Computed values

near-interfacial V_O defect with one F atom added, a-SiO₂ on a-InGaZnO₄, model #2, within non-crystalline SiO₂, 5.7 Å from interface no. 2; HSE06 hybrid DFT (remark: one site in one model; not checked against measurements); E_b(F) referenced to F interstitial 5.4 Å inside a-SiO₂, bound > 0, E_F = E_V of a-InGaZnO₄ 2.76 eV; binding energy (positive if bound) relative to interstitial F 5.4 Å into the amorphous SiO₂, Fermi level at mid-gap of amorphous InGaZnO₄ 4.07 eV; F dissociation energy to interstitial F 5.4 Å into a-SiO₂, E_F at the CBM of a-InGaZnO₄ 4.67 eV